First-principles data

Within HSE06+SOC, the CdS/InP0.75As0.25 heterojunction, strained to Hg0.1875Cd0.8125S (110) is found to have a hole barrier from the first layer into the second of -1.125 eV, a computed first layer's gap of 2.102 eV and a computed second layer's gap of 1.120 eV.

the KNbO3/Ba0.5Pb0.5Zr0.75Ti0.25O3 heterojunction, strained to KNbO3 (001) was studied in a dielectric-dependent hybrid+SOC, where its hole barrier from the first layer into the second equals -0.661 eV, its computed first layer's gap equals 2.889 eV and its computed second layer's gap equals 3.531 eV.

Within HSE06+SOC, the GaSb/Cd0.8125Hg0.1875Se heterojunction, strained to Cd0.8125Hg0.1875Se (110) is found to have a hole barrier from the first layer into the second of 1.248 eV, a computed first layer's gap of 0.554 eV and a computed second layer's gap of 1.040 eV.

Within HSE06+SOC, the GaN/Ga0.5Al0.5N heterojunction, strained to Al0.25Ga0.75N (0001) (remark: this method failed a lab check: barrier for holes) is found to have a hole barrier from the first layer into the second of 0.400 eV.

the PbGe0.75Zr0.25O3/SrGe0.5Zr0.5O3 heterojunction, strained to YInO3 (001) was studied in a dielectric-dependent hybrid+SOC, where its hole barrier from the first layer into the second equals 1.063 eV, its computed first layer's gap equals 2.972 eV and its computed second layer's gap equals 6.516 eV.

Within HSE06+SOC, the Al0.75In0.25P/Ge heterojunction, strained to GaAs (110) is found to have a hole barrier from the first layer into the second of -1.484 eV, a computed first layer's gap of 2.154 eV and a computed second layer's gap of 0.711 eV.

Within a dielectric-dependent hybrid+SOC, the Pb0.5Sr0.5TiO3/SrGeO3 heterojunction, strained to SrGeO3 (001) is found to have a hole barrier from the first layer into the second of 1.472 eV, a computed first layer's gap of 2.214 eV and a computed second layer's gap of 2.571 eV.

Within a dielectric-dependent hybrid+SOC, the Sr0.5Ba0.5TiO3/SrSn0.5Hf0.5O3 heterojunction, strained to LaScO3 (001) is found to have a hole barrier from the first layer into the second of 1.099 eV, a computed first layer's gap of 3.129 eV and a computed second layer's gap of 6.797 eV.

Within a dielectric-dependent hybrid+SOC, the β-AlGa0.5In0.5O3/β-Ga1.75In0.25O3 heterojunction, strained to β-Ga2O3 (001) (remark: this method failed a lab check: barrier for holes) is found to have a hole barrier from the first layer into the second of 0.005 eV.

the KSb0.25Nb0.75O3/PbHfO3 heterojunction, strained to BaTiO3 (001) was studied in a dielectric-dependent hybrid+SOC, where its hole barrier from the first layer into the second equals -0.947 eV, its computed first layer's gap equals 3.181 eV and its computed second layer's gap equals 3.055 eV.

Within a dielectric-dependent hybrid+SOC, the Pb0.5Sr0.5ZrO3/Sr0.5Ca0.5Zr0.75Sn0.25O3 heterojunction, strained to Sr0.5Ca0.5Zr0.75Sn0.25O3 (001) is found to have a hole barrier from the first layer into the second of 1.464 eV, a computed first layer's gap of 4.151 eV and a computed second layer's gap of 6.423 eV.

the CdSe0.5S0.5/AlAs0.1875P0.25Sb0.5625 heterojunction, strained to InP (110) was studied in HSE06+SOC, where its hole barrier from the first layer into the second equals -1.161 eV, its computed first layer's gap equals 1.670 eV and its computed second layer's gap equals 1.437 eV.